A neutral O vacancy (on the site with bonds of Ga 1.84, Ga 1.84, Ga 1.94 Å) in Ga2O3 (β-phase, charge 0) was studied in DFT-r2SCAN (remark: this method missed its lab check), where its energy of formation taking half the total energy of an isolated O2 molecule as the reference equals 4.34 eV.
A neutral O vacancy defect (on the site with bonds of Ga 1.94, In 2.21, In 2.21, In 2.23 Å) in ordered crystalline InGaZnO4 (charge state 0) was studied in DFT-r2SCAN (remark: this method missed its lab check), where its energy of formation taking half the total energy of an isolated O2 molecule as the reference equals 4.81 eV.
A neutral Br vacancy defect in CsCl-type CsBr (charge state 0, unpaired electrons: 1) was studied in RPA+ on r2SCAN's orbitals (remark: this method missed its lab check), where its energy of formation taking half the total energy of an isolated Br2 molecule as the reference equals 4.68 eV.
Within RPA+ on r2SCAN's orbitals, a neutral O vacancy defect (on the site with bonds of Hf 2.04, Hf 2.05, Hf 2.14 Å) in monoclinic HfO2 (charge state 0) (remark: this method missed its lab check) is found to have an energy of formation taking half the total energy of an isolated O2 molecule as the reference of 6.86 eV.
A Schottky pair in SrS (rock-salt) was studied in RPA+ on HSE06's orbitals (remark: not checked against measurements), where its formation energy at infinite separation (fully ionized defects) equals 5.83 eV.